Relaxed structures from a DFT study of Pb on Ge's site at the 30° Shockley partial in Ge (Fd-3m)

They can include metastable forms and reference structures, such as a clean host or a free molecule. Learned potentials proposed many of the starting structures, and made any amorphous part.

The defect in the dipole's cell (Ge575Pb, charge +2), relaxed in r2SCAN:
576
Lattice="21.4749 -19.7064 0.976 20.3655 19.7064 -0.8394 0 0 16.0607" pbc="T T T"
Ge 12.516 9.411 -0.337
Ge 28.771 10.254 -0.283
Ge 17.222 6.142 -0.165
Ge 26.492 6.965 -0.193
Ge 19.524 9.416 -0.153
Ge 26.47 9.416 -0.203
Ge 14.854 10.227 -0.215
Ge 21.843 10.232 -0.151
Ge 14.887 12.697 -0.188
Ge 21.94 2.861 -0.056
Ge 17.277 3.682 -0.096
Ge 24.244 3.685 -0.084
Ge 24.186 6.142 -0.141
Ge 19.544 6.955 -0.138
Ge 21.853 12.693 -0.119
Ge 17.223 13.514 -0.126
Ge 24.167 13.513 -0.15
Ge 24.209 15.972 -0.078
Ge 17.291 15.977 -0.04
Ge 19.627 16.806 -0.024
Ge 19.745 -0.416 0.085
Ge 15.198 0.401 0.072
Ge 22.044 0.403 0.062
Ge 12.932 -0.43 0.152
Ge 12.969 -2.901 0.286
Ge 26.889 -2.861 0.266
Ge 29.31 -6.991 0.427
Pb 31.689 -3.571 0.413
Ge 10.747 -6.302 0.459
Ge 31.668 -6.261 0.532
Ge 10.739 -3.895 0.456
Ge 8.409 -7.021 0.58
Ge 6.143 -2.893 0.696
Ge 34.229 -2.78 0.918
Ge 6.207 -0.408 0.872
Ge 3.949 0.429 0.976
Ge 41.299 -0.427 1.113
Ge 39.013 0.416 1.18
Ge 4.235 2.886 1.207
Ge 6.603 3.686 1.281
Ge 34.315 -0.347 1.372
Ge 6.649 6.152 1.371
Ge 34.568 3.766 1.503
Ge 34.587 6.206 1.546
Ge 8.998 6.933 1.582
Ge 32.263 2.989 1.722
Ge 13.712 6.13 1.746
Ge 29.959 7.011 1.672
Ge 29.943 9.451 1.694
Ge 11.357 10.235 1.658
Ge 9.599 -0.653 1.79
Ge 11.433 2.809 1.752
Ge 13.754 3.665 1.83
Ge 27.665 6.16 1.801
Ge 16.039 6.953 1.827
Ge 16.029 9.418 1.807
Ge 25.312 10.228 1.814
Ge 25.313 12.68 1.84
Ge 18.456 2.861 1.936
Ge 25.417 2.868 1.924
Ge 20.769 3.678 1.94
Ge 27.71 3.705 1.858
Ge 20.71 6.137 1.879
Ge 23.024 6.954 1.867
Ge 23.001 9.411 1.854
Ge 18.357 10.233 1.851
Ge 18.377 12.697 1.886
Ge 20.701 13.516 1.898
Ge 30.08 -0.367 2.039
Ge 25.552 0.411 2.017
Ge 20.76 15.976 1.98
Ge 23.079 16.808 1.952
Ge 16.284 -0.422 2.133
Ge 23.252 -0.416 2.059
Ge 11.747 0.383 2.133
Ge 18.585 0.405 2.091
Ge 18.768 -16.816 2.202
Ge 21.089 -15.988 2.176
Ge 21.066 -3.689 2.209
Ge 16.42 -2.879 2.226
Ge 23.378 -2.873 2.214
Ge 21.143 -13.527 2.257
Ge 16.53 -12.688 2.313
Ge 23.468 -12.71 2.269
Ge 16.528 -10.237 2.338
Ge 23.484 -10.246 2.303
Ge 18.84 -9.421 2.299
Ge 25.812 -9.435 2.347
Ge 18.816 -6.965 2.283
Ge 25.802 -6.968 2.326
Ge 14.173 -6.166 2.349
Ge 21.129 -6.148 2.272
Ge 14.126 -3.711 2.291
Ge 28.052 -3.68 2.34
Ge 28.132 -6.15 2.408
Ge 9.582 -3.009 2.43
Ge 32.253 0.63 2.365
Ge 30.493 -10.289 2.513
Ge 11.897 -9.46 2.458
Ge 11.881 -7.021 2.479
Ge 30.329 -2.771 2.524
Ge 32.855 -6.996 2.593
Ge 7.254 -6.217 2.606
Ge 7.277 -3.777 2.651
Ge 35.198 -6.178 2.785
Ge 7.579 0.377 2.799
Ge 35.296 -3.711 2.913
Ge 37.645 -2.901 2.971
Ge 2.835 -0.426 2.976
Ge 0.55 0.416 3.042
Ge 37.906 -0.438 3.186
Ge 35.659 0.426 3.301
Ge 7.802 2.823 3.271
Ge 35.71 2.903 3.465
Ge 10.177 6.076 3.626
Ge 33.433 7.012 3.572
Ge 10.173 3.581 3.686
Ge 31.102 3.884 3.694
Ge 31.095 6.291 3.692
Ge 12.515 6.921 3.732
Ge 12.522 9.4 3.69
Ge 28.788 10.238 3.731
Ge 26.504 6.97 3.818
Ge 26.477 9.422 3.81
Ge 14.854 10.231 3.805
Ge 14.876 12.704 3.835
Ge 14.947 2.851 3.882
Ge 28.862 2.914 3.874
Ge 17.27 3.675 3.922
Ge 24.252 3.683 3.929
Ge 17.215 6.137 3.852
Ge 24.197 6.141 3.872
Ge 19.538 6.953 3.878
Ge 19.523 9.415 3.861
Ge 21.843 10.233 3.863
Ge 21.86 12.695 3.894
Ge 17.217 13.512 3.899
Ge 24.177 13.515 3.863
Ge 24.23 15.976 3.932
Ge 28.898 0.451 4.01
Ge 21.948 2.863 3.957
Ge 17.296 15.974 4.001
Ge 19.623 16.806 4.007
Ge 19.792 -0.414 4.087
Ge 26.64 -0.411 4.078
Ge 15.073 0.398 4.12
Ge 22.091 0.406 4.064
Ge 22.224 -16.817 4.179
Ge 17.645 -15.973 4.234
Ge 24.562 -15.988 4.197
Ge 17.592 -3.697 4.233
Ge 19.895 -2.872 4.206
Ge 12.764 -0.456 4.23
Ge 17.679 -13.517 4.303
Ge 24.624 -13.525 4.281
Ge 19.993 -12.701 4.272
Ge 26.962 -12.715 4.343
Ge 19.998 -10.241 4.304
Ge 22.317 -9.427 4.306
Ge 15.346 -6.972 4.344
Ge 22.295 -6.967 4.29
Ge 17.653 -6.152 4.291
Ge 24.616 -6.154 4.317
Ge 24.539 -3.694 4.256
Ge 12.97 -2.904 4.307
Ge 26.846 -2.864 4.298
Ge 13.069 -10.263 4.435
Ge 26.988 -10.245 4.369
Ge 15.37 -9.423 4.355
Ge 29.336 -6.952 4.442
Ge 29.328 -9.436 4.49
Ge 10.7 -6.173 4.482
Ge 31.674 -6.099 4.538
Ge 10.681 -3.71 4.487
Ge 31.687 -3.6 4.503
Ge 8.406 -7.021 4.597
Ge 6.187 -2.924 4.702
Ge 6.404 -0.457 4.819
Ge 34.085 -2.853 4.884
Ge 4.101 0.409 4.94
Ge 32.316 0.634 4.932
Ge 41.236 -0.427 5.177
Ge 4.259 2.878 5.21
Ge 34.457 -0.42 5.265
Ge 38.95 0.416 5.256
Ge 6.618 3.68 5.276
Ge 6.66 6.151 5.375
Ge 34.587 3.781 5.488
Ge 32.292 2.988 5.602
Ge 34.594 6.216 5.557
Ge 9.005 6.937 5.591
Ge 29.954 7.017 5.738
Ge 29.943 9.455 5.735
Ge 11.349 10.265 5.657
Ge 11.403 2.791 5.782
Ge 13.703 6.114 5.769
Ge 27.657 6.171 5.829
Ge 16.033 6.944 5.844
Ge 16.028 9.411 5.822
Ge 25.31 10.226 5.828
Ge 30.265 -0.366 5.922
Ge 18.46 2.862 5.947
Ge 25.41 2.871 5.949
Ge 13.738 3.644 5.853
Ge 27.699 3.719 5.875
Ge 20.713 6.138 5.89
Ge 23.025 6.954 5.877
Ge 23 9.41 5.866
Ge 18.358 10.226 5.867
Ge 18.381 12.689 5.9
Ge 25.307 12.676 5.86
Ge 20.707 13.513 5.91
Ge 20.771 3.68 5.951
Ge 20.775 15.974 5.992
Ge 23.095 16.808 5.961
Ge 16.322 -0.424 6.097
Ge 23.221 -0.416 6.108
Ge 18.612 0.406 6.071
Ge 25.512 0.413 6.081
Ge 18.761 -16.816 6.229
Ge 21.083 -15.984 6.2
Ge 21.055 -3.691 6.232
Ge 16.423 -2.881 6.231
Ge 23.362 -2.873 6.239
Ge 21.14 -13.523 6.276
Ge 16.535 -12.684 6.323
Ge 23.465 -12.702 6.288
Ge 23.486 -10.239 6.318
Ge 18.841 -9.42 6.316
Ge 18.812 -6.964 6.304
Ge 25.808 -6.958 6.339
Ge 21.125 -6.149 6.291
Ge 14.131 -3.715 6.311
Ge 28.1 -3.662 6.327
Ge 11.575 0.356 6.255
Ge 16.529 -10.233 6.354
Ge 11.898 -9.463 6.446
Ge 25.816 -9.426 6.364
Ge 11.885 -7.026 6.442
Ge 14.179 -6.169 6.356
Ge 28.14 -6.134 6.417
Ge 30.436 -2.803 6.413
Ge 30.496 -10.283 6.526
Ge 32.84 -6.952 6.591
Ge 7.247 -6.222 6.627
Ge 9.55 -2.998 6.578
Ge 7.257 -3.785 6.699
Ge 35.184 -6.163 6.81
Ge 35.228 -3.691 6.914
Ge 2.906 -0.423 6.934
Ge 7.394 0.416 6.921
Ge 37.59 -2.889 6.977
Ge 0.619 0.418 7.014
Ge 37.747 -0.419 7.246
Ge 9.53 -0.647 7.252
Ge 7.767 2.848 7.304
Ge 35.444 0.447 7.369
Ge 35.658 2.915 7.483
Ge 10.168 6.083 7.643
Ge 33.434 7.014 7.587
Ge 10.155 3.59 7.707
Ge 31.158 3.702 7.691
Ge 31.14 6.165 7.698
Ge 12.506 6.934 7.741
Ge 12.515 9.419 7.693
Ge 28.771 10.255 7.747
Ge 26.488 6.974 7.837
Ge 26.468 9.422 7.827
Ge 14.853 10.231 7.815
Ge 14.88 12.703 7.843
Ge 29.074 0.449 7.944
Ge 14.965 2.845 7.893
Ge 28.867 2.898 7.87
Ge 17.278 3.681 7.935
Ge 24.24 3.688 7.946
Ge 17.224 6.141 7.866
Ge 24.185 6.144 7.889
Ge 19.545 6.954 7.892
Ge 19.526 9.414 7.878
Ge 21.845 10.231 7.879
Ge 21.855 12.691 7.912
Ge 17.22 13.513 7.904
Ge 24.169 13.513 7.881
Ge 21.937 2.863 7.974
Ge 17.284 15.976 7.991
Ge 24.216 15.971 7.952
Ge 19.623 16.807 8.007
Ge 19.741 -0.416 8.115
Ge 26.764 -0.409 8.056
Ge 15.199 0.398 8.102
Ge 22.039 0.406 8.09
Ge 22.241 -16.816 8.188
Ge 24.576 -15.989 8.201
Ge 19.877 -2.873 8.223
Ge 12.933 -0.431 8.183
Ge 17.616 -15.984 8.253
Ge 17.666 -13.523 8.321
Ge 24.632 -13.526 8.289
Ge 19.984 -12.705 8.29
Ge 19.998 -10.244 8.32
Ge 22.318 -9.426 8.322
Ge 22.301 -6.965 8.304
Ge 17.64 -6.151 8.309
Ge 24.623 -6.149 8.33
Ge 17.577 -3.694 8.251
Ge 24.563 -3.687 8.257
Ge 12.969 -2.902 8.316
Ge 26.886 -2.864 8.294
Ge 26.971 -12.722 8.353
Ge 26.991 -10.249 8.382
Ge 15.362 -9.429 8.372
Ge 15.334 -6.977 8.363
Ge 13.051 -10.245 8.452
Ge 29.328 -9.434 8.504
Ge 29.331 -6.949 8.456
Ge 10.747 -6.301 8.489
Ge 10.739 -3.895 8.486
Ge 31.67 -3.596 8.49
Ge 8.41 -7.02 8.61
Ge 31.667 -6.094 8.558
Ge 6.148 -2.893 8.726
Ge 34.041 -2.837 8.919
Ge 6.209 -0.408 8.902
Ge 3.952 0.431 9.006
Ge 41.297 -0.426 9.144
Ge 39.01 0.415 9.212
Ge 4.238 2.888 9.237
Ge 6.605 3.689 9.31
Ge 34.265 -0.389 9.387
Ge 6.651 6.156 9.401
Ge 34.565 3.768 9.532
Ge 34.587 6.208 9.576
Ge 9 6.938 9.611
Ge 32.259 3.002 9.748
Ge 29.958 7.014 9.701
Ge 29.943 9.453 9.723
Ge 11.35 10.263 9.672
Ge 9.6 -0.654 9.82
Ge 11.434 2.808 9.781
Ge 13.715 6.125 9.77
Ge 27.662 6.167 9.828
Ge 16.03 9.42 9.835
Ge 25.312 10.229 9.846
Ge 13.756 3.662 9.858
Ge 27.704 3.715 9.879
Ge 20.71 6.137 9.911
Ge 16.04 6.954 9.856
Ge 23.023 6.954 9.899
Ge 23.001 9.411 9.885
Ge 18.358 10.232 9.88
Ge 18.377 12.695 9.914
Ge 25.313 12.681 9.871
Ge 20.702 13.515 9.926
Ge 30.092 -0.389 10.039
Ge 25.546 0.412 10.04
Ge 18.455 2.861 9.967
Ge 25.414 2.87 9.951
Ge 20.768 3.679 9.971
Ge 20.767 15.976 10.003
Ge 23.084 16.807 9.978
Ge 23.246 -0.415 10.085
Ge 18.584 0.405 10.121
Ge 18.768 -16.817 10.233
Ge 21.089 -15.987 10.207
Ge 21.058 -3.69 10.236
Ge 23.366 -2.872 10.235
Ge 16.284 -0.422 10.164
Ge 11.748 0.382 10.163
Ge 21.143 -13.526 10.287
Ge 16.528 -12.688 10.343
Ge 23.468 -12.709 10.299
Ge 23.485 -10.245 10.332
Ge 18.839 -9.422 10.329
Ge 18.814 -6.965 10.314
Ge 21.127 -6.149 10.302
Ge 14.125 -3.711 10.323
Ge 28.081 -3.68 10.344
Ge 16.419 -2.879 10.258
Ge 16.528 -10.236 10.368
Ge 25.814 -9.433 10.377
Ge 25.801 -6.967 10.355
Ge 14.173 -6.166 10.379
Ge 28.129 -6.147 10.434
Ge 30.404 -2.82 10.404
Ge 32.242 0.646 10.386
Ge 30.495 -10.282 10.541
Ge 11.896 -9.458 10.489
Ge 11.881 -7.02 10.51
Ge 9.583 -3.009 10.461
Ge 32.844 -6.955 10.605
Ge 7.255 -6.217 10.637
Ge 7.279 -3.778 10.682
Ge 35.192 -6.169 10.816
Ge 7.58 0.377 10.829
Ge 35.239 -3.7 10.914
Ge 37.61 -2.899 10.981
Ge 2.836 -0.426 11.004
Ge 0.551 0.417 11.071
Ge 37.893 -0.44 11.211
Ge 35.633 0.397 11.317
Ge 7.802 2.823 11.3
Ge 35.7 2.884 11.488
Ge 33.431 7.014 11.601
Ge 10.173 3.581 11.714
Ge 31.1 3.888 11.722
Ge 10.177 6.076 11.653
Ge 31.093 6.295 11.721
Ge 12.516 6.919 11.749
Ge 12.524 9.397 11.697
Ge 26.504 6.969 11.85
Ge 26.477 9.421 11.842
Ge 14.853 10.234 11.831
Ge 28.789 10.237 11.762
Ge 14.948 2.851 11.912
Ge 28.86 2.915 11.881
Ge 17.215 6.137 11.881
Ge 24.198 6.141 11.903
Ge 19.538 6.953 11.909
Ge 19.523 9.415 11.892
Ge 21.843 10.233 11.894
Ge 14.874 12.709 11.864
Ge 21.86 12.695 11.924
Ge 17.216 13.513 11.924
Ge 24.177 13.515 11.894
Ge 28.884 0.454 11.994
Ge 21.948 2.863 11.988
Ge 17.27 3.675 11.953
Ge 24.252 3.683 11.959
Ge 17.296 15.976 12.002
Ge 24.23 15.976 11.962
Ge 19.624 16.806 12.02
Ge 19.792 -0.414 12.117
Ge 26.63 -0.41 12.098
Ge 22.091 0.406 12.093
Ge 22.225 -16.817 12.209
Ge 24.562 -15.988 12.227
Ge 19.896 -2.872 12.237
Ge 15.073 0.398 12.152
Ge 17.636 -15.982 12.261
Ge 17.674 -13.523 12.333
Ge 24.624 -13.525 12.311
Ge 19.989 -12.704 12.302
Ge 19.996 -10.243 12.333
Ge 22.316 -9.429 12.335
Ge 22.294 -6.969 12.319
Ge 17.653 -6.152 12.322
Ge 24.615 -6.156 12.345
Ge 17.593 -3.696 12.264
Ge 24.536 -3.696 12.263
Ge 12.97 -2.904 12.34
Ge 26.841 -2.864 12.292
Ge 12.764 -0.456 12.261
Ge 26.962 -12.716 12.373
Ge 26.988 -10.245 12.399
Ge 15.369 -9.423 12.385
Ge 15.346 -6.972 12.375
Ge 13.069 -10.261 12.465
Ge 29.328 -9.437 12.52
Ge 29.334 -6.954 12.467
Ge 10.7 -6.173 12.514
Ge 10.682 -3.71 12.52
Ge 31.682 -3.602 12.461
Ge 8.406 -7.021 12.628
Ge 31.672 -6.101 12.572
Ge 6.188 -2.924 12.732
Ge 6.404 -0.458 12.849
Ge 34.074 -2.856 12.922
Ge 4.101 0.408 12.969
Ge 32.307 0.643 12.951
Ge 41.233 -0.428 13.201
Ge 4.258 2.876 13.24
Ge 34.441 -0.423 13.299
Ge 38.946 0.415 13.28
Ge 6.618 3.677 13.305
Ge 6.658 6.146 13.404
Ge 34.586 3.781 13.511
Ge 32.291 2.992 13.631
Ge 34.594 6.217 13.584
Ge 9.004 6.933 13.619
Ge 11.359 10.234 13.671
Ge 11.402 2.791 13.812
Ge 13.701 6.117 13.795
Ge 29.955 7.015 13.77
Ge 16.026 9.412 13.849
Ge 29.943 9.453 13.767
Ge 30.228 -0.317 13.912
Ge 13.737 3.647 13.881
Ge 27.706 3.706 13.9
Ge 20.713 6.138 13.921
Ge 27.66 6.161 13.856
Ge 16.032 6.945 13.873
Ge 23.026 6.953 13.908
Ge 23 9.41 13.897
Ge 18.356 10.228 13.896
Ge 25.31 10.225 13.86
Ge 18.381 12.692 13.927
Ge 25.307 12.676 13.891
Ge 20.706 13.514 13.939
Ge 18.461 2.862 13.978
Ge 25.412 2.87 13.977
Ge 20.772 3.679 13.983
Ge 20.769 15.975 14.016
Ge 23.09 16.808 13.988
Ge 16.323 -0.423 14.129
Ge 23.223 -0.418 14.136
Ge 18.613 0.406 14.103
Ge 25.513 0.412 14.108
Ge 21.081 -15.986 14.228
Ge 18.759 -16.817 14.255
Ge 21.138 -13.525 14.305
Ge 23.463 -12.705 14.317
Ge 23.484 -10.241 14.347
Ge 18.841 -9.42 14.346
Ge 18.814 -6.964 14.334
Ge 21.127 -6.149 14.321
Ge 14.133 -3.714 14.343
Ge 21.063 -3.69 14.259
Ge 28.049 -3.667 14.327
Ge 16.425 -2.88 14.263
Ge 23.374 -2.874 14.262
Ge 30.329 -2.741 14.264
Ge 11.575 0.357 14.285
Ge 16.535 -12.684 14.353
Ge 16.53 -10.233 14.383
Ge 25.814 -9.43 14.394
Ge 25.807 -6.962 14.37
Ge 14.179 -6.169 14.387
Ge 28.141 -6.141 14.443
Ge 11.898 -9.464 14.477
Ge 11.886 -7.026 14.473
Ge 30.496 -10.289 14.555
Ge 32.853 -6.997 14.605
Ge 9.549 -2.998 14.609
Ge 7.247 -6.222 14.658
Ge 7.255 -3.785 14.731
Ge 35.187 -6.165 14.845
Ge 35.276 -3.689 14.932
Ge 37.625 -2.889 14.987
Ge 2.904 -0.424 14.963
Ge 0.615 0.415 15.041
Ge 7.393 0.415 14.951
Ge 9.53 -0.647 15.282
Ge 37.751 -0.418 15.272
Ge 7.766 2.847 15.335
Ge 35.452 0.463 15.388
Ge 35.662 2.926 15.507
Ge 33.435 7.011 15.616
Ge 10.154 3.589 15.737
Ge 31.162 3.697 15.725
Ge 10.167 6.082 15.674
Ge 31.141 6.161 15.73
Ge 12.507 6.93 15.772
Ge 14.963 2.85 15.924
Ge 28.87 2.893 15.904
Ge 29.07 0.444 15.98
Ge 26.761 -0.408 16.087
Ge 22.237 -16.82 16.217
Ge 24.571 -15.995 16.23
Ge 17.621 -15.98 16.281
Ge 24.625 -13.535 16.319
Ge 19.985 -12.704 16.32
Ge 19.999 -10.243 16.35
Ge 22.302 -6.964 16.334
Ge 17.642 -6.151 16.339
Ge 17.584 -3.694 16.281
Ge 24.567 -3.688 16.289
Ge 19.887 -2.874 16.253
Ge 17.668 -13.52 16.35
Ge 26.962 -12.737 16.383
Ge 26.977 -10.27 16.412
Ge 15.363 -9.43 16.402
Ge 22.319 -9.426 16.352
Ge 15.335 -6.977 16.393
Ge 24.625 -6.15 16.361
Ge 13.052 -10.247 16.482
Ge 29.309 -9.466 16.534
